Computed values

crystal; symmetry; method; bulk elastic modulus [GPa]
Li3Cu; Pm-3m; PBEsol; 28